Simulation summary

willemite (Zn2SiO4), Mg_Zn defect (site 1 of 2), site fraction 1/12 / LDA / calculated largest spacing between adjacent energy levels near the Fermi level: 2.932 eV / calculated HOMO-LUMO gap: 2.932 eV; vs experiment: undoped Zn2SiO4 (willemite, R-3): band gap = 5.4 eV
Pt5Ge in C2/m, (110)-oriented surface, thickness t = 13.4 Å / BEEF-vdW / N(E) within ~0.2 eV of EF: 0.867 states/eV per atom
KAuH3 in I4/mmm, Ca_K defect, site fraction 1/8 / PBEsol (remark: doubtful) / net magnetic moment of the simulation cell (spin only): 0.327 μB / maximum local spin moment: 0.014 μB
In3Ga6As8Te in Cm, middle pair / BEEF-vdW (remark: doubtful: it includes the strain energy of another functional's geometry) / pair interaction energy E_int (negative values indicate attraction): 0.451 eV